| compound | symmetry | case | theory | remark | result | experiment |
|---|---|---|---|---|---|---|
| gaseous CoF(iPr-amd) | - | name: (N,N'-diisopropylacetamidinato)fluorocobalt | r2SCAN-D4//ωB97X-D3(BJ) | not checked against measurements; a ground state's spin is unsure | adiabatic IE 7.33 eV | - |
| adsorbate-free anatase TiO₂(101) | - | band of the Ti-O stretch of O bonded to Hf and two Ti (mixed with the symmetric Hf-O stretch of O bonded to Hf and two Ti; one mode per cell) at the reacting site after the step HfCl4 → HfCl3* + Cl*, 1.2 nm² supercell | DFT (PBEsol) | not checked against measurements; the product may have lower forms; rough, from few k-points | in-plane IR intensity per cell (x + y) 64 km/mol | - |
| near-interface Ge DB (three O back bonds) in nitrided GeO₂ on Ge(001) | - | 5.1 Å into the amorphous GeO2 from interface 1, total charge 0, reaction: Ge• + H2O → Ge-OH + H | r2SCAN+rVV10 | one path at one site in one model; the released atom ends up bonded, not free; not checked against measurements | initial-state energy on the reaction path, measured from the bare neutral dangling bond and isolated H₂O -0.60 eV; energy of the transition state with respect to the neutral dangling bond plus free H₂O 1.01 eV; ΔE_FS vs. DB⁰ + H₂O(g) -0.48 eV | - |
| wurtzite GaN | P63mc | Ca on Ga's site next to P on N's site, in its lowest form at each charge | DD-r2SCAN | the pair may not be bound; not checked against measurements | P_min (q = -1, E_F at VBM), lowest principal value of the elastic dipole tensor P_ij (P > 0 for expansion) 26.2 eV; second-largest principal value of the elastic dipole tensor P_ij at q = -1 with the Fermi level at the valence band edge (positive sign for expansion) 34.3 eV; largest principal value of the elastic dipole tensor in charge state -1 with the Fermi level at the VBM (positive for lattice expansion) 34.3 eV | - |
| unsupported 8-cation-layer Hf₀.₅Zr₀.₅O₂ (011) slab cleaved from the monoclinic P21/c phase | - | Hf and Zr ordered on alternate planes, 1 peroxide-forming O added to each side of the 38 Å² slab cell | r2SCAN+rVV10 | not checked against measurements; the k-mesh can miss a band edge | IP (surface with the higher vacuum level) 7.09 eV; ionisation energy I measured to the lower of the slab's two vacuum levels 6.95 eV; EA (higher-vacuum-level surface) 3.23 eV; electron affinity E_ea of the termination with the lower vacuum energy 3.08 eV; calculated E_gap (counting any surface states) 3.87 eV | - |
| outward diffusion of O at the Si-terminated ZrSi2(021) surface | - | axes c < a < b, the most weakly bound atom of an adsorbed layer of 4.9 O atoms/nm² (3 per cell), with the others left on the surface, from its most stable site up to 2.58 Å deep to that on the surface | RPBE on rescaled rev-vdW-DF2 geometries | not checked against measurements | energy barrier for the entire pathway, neglecting zero-point vibrational energy 0.69 eV | - |
| silanol-terminated SiO₂(101) in the α-cristobalite structure, α_OH = 4.9 OH/nm² (single silanols only) | - | reaction O-Cu(dmap)* + HCOOH → O-Cu(O2CH)* + Hdmap (co-reactant's ligand exchange; following O-H* + Cu(dmap)2 → O-Cu(dmap)* + Hdmap; the grafted Cu is bonded to one O and one OH of the surface; dmap = 1-dimethylamino-2-propoxo), surface cell area 1.63 nm² | HSE06-D3(BJ)//r2SCAN+rVV10 | r2SCAN+rVV10 missed its lab check on barriers; a barrierless path may exist; the reference surface relaxed to a lower form | activation barrier relative to the adsorbed state 0.17 eV; ΔE‡ measured from the infinitely separated reactants -0.72 eV | - |
| clean TiN(100) surface | - | O atom (in CO; bonded to C) of the adsorbed product of the step CoCp(CO)2 → Co(C5H5)(CO)* + CO*, adsorbed at a surface density of 0.86 × 10¹⁴ per cm² | RPBE ΔSCF on r2SCAN+rVV10 geometries | not checked against measurements; the product may have lower forms | ΔE_B(O 1s) + Φ(adsorbate-free surface), relative to gaseous (C5H5)Co(CO)2, O bonded to C -3.25 eV | - |
| HfSiO4 | I41/amd | Al on Si's site next to Si on Hf's site, charge 0, spin 1/2, about C1 symmetry, nucleus: Si with 6 O at 1.78 to 1.93 Å and 1 Si at 2.62 Å, part of the defect, 1.78 Å from the atom with the most spin | DD-PBE0 on HSE06 geometries | a lower, rearranged state exists | site spin magnetisation (Voronoi-cell integration) -0.008 electrons | - |
| amorphous In-Zn oxide (In:Zn = 1:2) | - | O atom (bonded to 1 In and 3 Zn; 3.25 Å from the defect) at an O vacancy with two H 4.3 Å away (charge 0; as two H on metals; the missing O was bonded to 4 In; the metals nearest to the vacant site are In at 2.2 Å, In at 2.7 Å, In at 2.7 Å, In at 2.9 Å and Zn at 3.0 Å) | HSE06 on r2SCAN geometries | such values missed their lab check; a learned potential made the glass; includes a lasting rearrangement of the glass | ¹⁷O quadrupolar coupling constant C_Q -2.64 MHz | - |
| amorphous In-Zn oxide (In:Zn = 1:3) | - | O atom (of a hydroxyl; neighbours Zn at 2.04 Å (which has 4 O), Zn at 2.05 Å (4 O), In at 2.21 Å (6 O); H at 1.005 Å; 1.01 Å from the defect) at interstitial H (charge +1; as a hydroxyl; nearest metals Zn at 2.3 Å, Zn at 2.4 Å, In at 2.7 Å, Zn at 2.9 Å and Zn at 3.2 Å), 1 eV broadening, energy scale calibrated to ZnO's measured peak | r2SCAN with a full core hole | not checked against measurements; a learned potential made the glass; includes a lasting rearrangement of the glass | absolute height of the 1st of 3 peaks in the oxygen K-edge absorption spectrum 1.21 Mb; cross section at the 2nd of 3 maxima in the O K-edge NEXAFS 1.10 Mb; O K-edge XANES peak cross-section (peak 3 of 3) 0.42 Mb | - |
| rhombohedral Bi | R3̄m, no. 166 | (112̄0)-oriented surface, A7 structure, 15.9 Å slab, with a stepped cut in a cell of 7.85 × 8.69 Å at 108° | DFT (r2SCAN) | may depend on the slab's thickness | work function Φ 3.90 eV | Bi (rhombohedral, R-3m): work function 4.4 eV (photoelectric) |
| hexagonal ZnO | P6₃mc, no. 186 | wurtzite, uniaxial strain perpendicular to the (101̄0) plane, in-plane lattice parameters fixed | DFT (r2SCAN) | - | deformation energy ΔE at 1.2% strain in tension 1.2 meV per atom; deformation energy ΔE at 3% strain in tension 7.2 meV per atom; deformation energy ΔE at 6% strain in tension 27.7 meV per atom; deformation energy ΔE at 9% strain in tension 60.5 meV per atom; deformation energy ΔE at 12% strain in tension 104.4 meV per atom; deformation energy ΔE at 15% strain in tension 156.8 meV per atom | - |
| Si–N bond-breaking reaction of Si(NH₂)₂(OH)-N(SiH₃)₂ (a cluster representing silicon nitride) with HF and HCl in water | - | extra explicit H2O: 3, etchant: 1 mol/L, preassociated, mechanism: associative | r2SCAN-D4/SMD//B3LYP-D4 | this method missed its lab check; the change with temperature is unreliable; probably overstates the barrier, as another protonated group would leave first; ωB97M-V's Si-N barriers are far below those from measured etch rates | log10 of the reaction rate per bond in 1/s from the Eyring equation at 80 °C with the preassociated etchant complex at 1 M 5.0 | - |
| ZrSiO4 | I41/amd | F on O's site next to interstitial H, charge -1, spin 1/2, about C1 symmetry, nucleus: O with 1 Si at 1.61 Å and 2 Zr at 2.20 to 2.23 Å, 2.23 Å from the atom with the most spin | hybrid DFT (HSE06) | the sign means little, as η is near 1 | ¹⁷O quadrupole coupling constant -2.67 MHz; asymmetry parameter of the electric-field-gradient (EFG) tensor 0.96 | - |
| Mn_4/ML-MoSe₂ (ML = monolayer) | - | no reaction with the surface | r2SCAN+rVV10 | this method missed its lab check | total energy difference, heaped or upright configuration minus flat-lying configuration -0.16 eV | - |